| Formula | Symmetry | Case | Functional | Remark | E_form [eV] |
|---|---|---|---|---|---|
| hexagonal In3RhIr2Mg3 | P-62m | neutral In vacancy (V(In)), relative to the pure elements, supercell of 27 atoms | HSE06 | doubtful: it includes the strain energy of another functional's geometry | 2.14 |
| IrGe2 | C2/m | neutral Ge vacancy (4-fold site), 36-atom cell, Ge-rich | PBEsol | doubtful | 2.19 |
| Ti4Co3Pd | R-3m | neutral Co-on-Pd antisite, 32-atom cell, from the pure elements | LDA | doubtful: it includes the strain energy of another functional's geometry | 0.43 |
| Sr2YS3 | P-3m1 | neutral S vacancy (next to 6 Sr), 24-atom cell, from the pure elements | r²SCAN | - | 5.27 |
| monoclinic Cu3Ag5 | Cm | neutral Cu vacancy (V(Cu)) (next to 8 Ag and 4 Cu), Cu-rich case, periodic cell with 32 atoms | r²SCAN | - | 0.75 |
| cubic Al4SrBa | F-43m | neutral Sr antisite on the Ba site (Sr(Ba)), relative to the pure elements, supercell of 24 atoms | LDA | doubtful: it includes the strain energy of another functional's geometry | -0.10 |
| TiRhP | P31m | neutral Ti vacancy, 27-atom cell, from the pure elements | HSE06 | doubtful: it includes the strain energy of another functional's geometry | 3.24 |
| rhombohedral SnLiAs | R-3m | neutral Sn vacancy (V(Sn)), relative to the pure elements, supercell of 24 atoms | PET-OMat-S+D3(BJ) (machine-learned potential) | - | 1.65 |
| triclinic AlSeO4F | P-1 | neutral F vacancy (V(F)), relative to the pure elements, supercell of 28 atoms | LDA | doubtful: it includes the strain energy of another functional's geometry | 5.64 |
| monoclinic Mo2W5Ta5 | C2/m | neutral Ta vacancy (V(Ta)) (next to 2 Mo, 2 Ta and 4 W), relative to the pure elements, supercell of 36 atoms | r²SCAN | - | 4.13 |
| Cd2P2O7 | P-1 | neutral O vacancy (site 5 of 7), 44-atom cell, from the pure elements | HSE06 | doubtful: it includes the strain energy of another functional's geometry | 4.38 |
| tetragonal AlGa4La5 | P4/mmm | neutral Ga antisite on the Al site (Ga(Al)), relative to the pure elements, supercell of 40 atoms | MACE-MPA-0 (machine-learned potential) | - | -0.42 |